DFT results

cubic Si (space group Fd-3m), interstitial tantalum atom at a pure-edge Lomer dislocation, Burgers vector 1/2⟨110⟩, line along ⟨110⟩, glide plane (001), core structure: 5/7 ring, one defect per 15.4 Å of line
functional: r2SCAN
remark: this method missed its lab check; the crystal between the cell's cores is strongly sheared
binding energy to the dislocation (positive = attractive) for a mid-gap Fermi level, charge state -1 at the core and 0 in the bulk: 1.36 eV
segregation energy to the dislocation for charge state +1, sign chosen so that positive means attraction: 1.10 eV
segregation energy to the dislocation for charge state 0, sign chosen so that positive means attraction: 1.24 eV
segregation energy to the dislocation for charge state -1, sign chosen so that positive means attraction: 1.62 eV